Calculated properties

* dissociation of WF₂Cl₃ into WF₂Cl₂ and Cl in the gas phase: B2GP-PLYP-D3(BJ)//ωB97X-D3(BJ) (remark: not checked against measurements) bond dissociation energy at 0 K 3.43 eV
* gas-phase dissociation pyrrole → C4H4N (SMILES C1=C[N]C=C1) + H: B2GP-PLYP-D3(BJ)//ωB97X-D3(BJ) (remark: not checked against measurements) bond dissociation energy at 0 K 4.03 eV
* dissociation of SnF₃Br into SnF₃ and Br in the gas phase: PBE0-D3(BJ)//ωB97X-D3(BJ) (remark: not checked against measurements) bond dissociation energy at 0 K 3.01 eV
* gas-phase dissociation SnCl3(NEtMe) → SnCl3 + NEtMe: B2GP-PLYP-D3(BJ)//ωB97X-D3(BJ) (remark: not checked against measurements) bond dissociation energy at 0 K 2.55 eV
* dissociation of GeOBr₂ into GeBr₂ and O in the gas phase: PBE0-D3(BJ)//ωB97X-D3(BJ) (remark: not checked against measurements) bond dissociation energy at 0 K 3.26 eV
* the gas-phase dissociation TiHF → TiF + H: B2GP-PLYP-D3(BJ)//ωB97X-D3(BJ) (remark: not checked against measurements) bond dissociation energy at 0 K 2.75 eV
* gas-phase dissociation InCl(NMe2) → In(NMe2) + Cl: CCSD(T)//ωB97X-D3(BJ) (remark: not checked against measurements) bond dissociation energy at 0 K 2.32 eV
* dissociation of WOS into WO and S in the gas phase: PBE0-D3(BJ)//ωB97X-D3(BJ) (remark: not checked against measurements; a ground state's spin is unsure) bond dissociation energy at 0 K 4.95 eV
* gas-phase dissociation AlMe2(nPr) → AlMe2 + nPr: CCSD(T)//ωB97X-D3(BJ) (remark: not checked against measurements) bond dissociation energy at 0 K 3.35 eV
* the gas-phase dissociation HfCl3(NEtMe) → HfCl3 + NEtMe: r2SCAN-D4//ωB97X-D3(BJ) (remark: not checked against measurements) bond dissociation energy at 0 K 4.03 eV
* gas-phase dissociation BBr3(PMe3) → BBr3 + PMe3: r2SCAN-D4//ωB97X-D3(BJ) (remark: not checked against measurements) bond dissociation energy at 0 K 1.54 eV
* gas-phase dissociation TaCl2(OMe) → TaCl2 + OCH3: CCSD(T)//ωB97X-D3(BJ) (remark: not checked against measurements; a ground state's spin is unsure) bond dissociation energy at 0 K 5.13 eV